First-principles data

the surface reaction SiH3CH3(ad) → SiH2CH3(ad) + H(ad) on the Si termination of tetragonal MoSi2(112) in the presence of preadsorbed Si (16.9 atoms per nm²) (surface cell area 1.24 nm²) was studied in harmonic transition-state theory on r2SCAN+rVV10//rev-vdW-DF2 (remark: the same calculation in rev-vdW-DF2 missed its lab check on clean surfaces' barriers; the surface itself rearranges; the layer rearranges into a lower form than its reference; the layer has a lower arrangement that the search missed; counts from the reactant's rearranged layer), where its base-10 logarithm of the forward reaction rate constant in s⁻¹ at 200 °C equals 8.3, its base-10 logarithm of the forward reaction rate constant in s⁻¹ at 300 °C equals 8.9 and its base-10 logarithm of the forward reaction rate constant in s⁻¹ at 400 °C equals 9.3.

the surface reaction Si2H6* → SiH3SiH2* + H* over Rh(111) at a Me-amd coverage of 2.5 per nm² (1.57 nm² cell, Me-amd: N,N'-dimethylacetamidinate) was studied in harmonic transition-state theory on r2SCAN+rVV10//rev-vdW-DF2 (remark: the same calculation in rev-vdW-DF2 missed its lab check on clean surfaces' barriers; it may split as it lands; the saddle has no imaginary mode on a rigid slab; the saddle is mainly another motion than the bond's breaking; the slab's lower magnetic state isn't used; further bonds break past the saddle), where its base-10 logarithm of the forward reaction rate constant in s⁻¹ at 200 °C equals 10.0, its base-10 logarithm of the forward reaction rate constant in s⁻¹ at 300 °C equals 10.3 and its base-10 logarithm of the forward reaction rate constant in s⁻¹ at 400 °C equals 10.4.

Within harmonic transition-state theory on r2SCAN+rVV10//rev-vdW-DF2, the reaction COOH* → CO* + OH* on Al-terminated NiAl(100) (remark: the same calculation in rev-vdW-DF2 missed its lab check on barriers) is found to have a base-10 logarithm of the forward reaction rate constant in s⁻¹ at 200 °C of 7.1, a base-10 logarithm of the forward reaction rate constant in s⁻¹ at 300 °C of 8.2, a base-10 logarithm of the forward reaction rate constant in s⁻¹ at 400 °C of 8.9 and a log10 of the reverse reaction rate per site in s⁻¹ at unit coverages and 300 °C of -5.0.

Within harmonic transition-state theory on RPBE//rev-vdW-DF2, the decomposition of adsorbed Al(acac)(CH3CH(CH2)CH3)2 to adsorbed Al(acac)(CH3CH(CH2)CH3) and adsorbed CH3CH(CH2)CH3 on the Al/Ru-terminated (110) surface of RuAl (acac: acetylacetonate) (remark: the reactant is unbound in this method, so this means little) is found to have a base-10 logarithm of the forward reaction rate constant in s⁻¹ at 200 °C of 5.7, a base-10 logarithm of the forward reaction rate constant in s⁻¹ at 300 °C of 6.9 and a base-10 logarithm of the forward reaction rate constant in s⁻¹ at 400 °C of 7.8.